Simulation summary

Crystal & Space group & Theory & Result \\
\hline
Y6SbP2Se3 & C2/m & r2SCAN & bare intraband plasma frequency ħω_p 3.31 eV; lowest principal unscreened plasma frequency 2.68 eV; lowest plasmon energy ħω_pl 1.65 eV; energy width of the transparent range above the plasmon 0.00 eV; solar absorptance of an opaque sample 58 %; visible light transmittance of a 10 nm film 67 % \\
AgZn7Ga4 & P-3m1 & r2SCAN & K$_{0}$ 79 GPa \\